Task: estimate the r²SCAN result for neutral Li in an interstitial position (Li$_{i}$) in In1 K1 O2 (R-3m) (28-atom supercell, referenced to the pure elements).
Answer: defect formation enthalpy ΔH$_f$ 1.45 eV

Task: estimate the GGA-PBEsol result for neutral Ag on the Al site (Ag$_{Al}$) (site 1 of 2) in Ag1 Al3 Sc4 (Pmmm) (32-atom supercell, referenced to the pure elements).
Answer: defect formation enthalpy ΔH$_f$ 0.42 eV